First-principles data

Ag3Cd3Sn2 (Pmm2) was studied in rSCAN, where its D(E) averaged from about 0.4 eV below to about 0.4 eV above E_F equals 0.302 states/eV per atom.
Within DFT-PBEsol, the (11-20) surface of InGaAlP3 (P3m1) (4.0 Å film) is found to have a VBM depth below vacuum of 5.67 eV.